Compound & Method & Remark & Result \\
\hline
P2 adsorbed on IrAl(110) exposing both Al and Ir atoms & rev-vdW-DF2 & an adsorbate's atoms are at most weakly bonded to each other & smallest bond length between P of the adsorbate and Al of the surface 2.38 Å; smallest bond length between P of the adsorbate and Ir of the surface 2.42 Å; P–P bond distance in the adsorbate 2.72 Å \\
P2* on Al-terminated Al$_{3}$Ti(110) & rev-vdW-DF2 & - & smallest bond length between P of the adsorbate and Al of the surface 2.47 Å; smallest bond length between P of the adsorbate and Ti of the surface 2.62 Å; P–P bond distance in the adsorbate 2.22 Å \\
P(CH3)2 adsorbed on Al-terminated θ-CuAl2(001) & rev-vdW-DF2 & - & smallest bond length between P of the adsorbate and Al of the surface 2.41 Å; r(C–H) within the adsorbate 1.10 Å; r(C–P) within the adsorbate 1.85 Å \\